Calculated properties

formula	space group	case	theory	result
beta-silicon nitride	-	P on the Si site next to a H interstitial defect, charge -2, atom: P with 2 N at 1.79 to 1.81 Å and 1 Si at 2.23 Å, part of the defect	DFT-r2SCAN	ground-state Bader charge of P 0.61 e
zincblende indium phosphide	No. 216	H interstitial defect, charge +1, atom: P with 1 H at 1.42 Å and 3 In at 2.58 Å, 1.4 Å from the defect	DFT-r2SCAN	ground-state Bader charge of P -0.10 e; Bader charge difference Δq of P (defective minus pristine crystal) 0.72 e
4H-silicon carbide	-	B on the Si site next to P on the Si site, 4H polytype, charge 0, on the Si site with 4 C at 1.89 to 1.90 Å and the Si site with 4 C at 1.88 to 1.89 Å, atom: P with 4 C at 1.82 to 1.84 Å, part of the defect	DFT-r2SCAN	ground-state Bader charge of P 2.26 e
copper (Cu)	No. 225	P–vacancy complex, phosphorus with 12 Cu in its first coordination shell	DFT-r2SCAN	P Bader charge -0.54 e; P Bader volume 14.8 Å³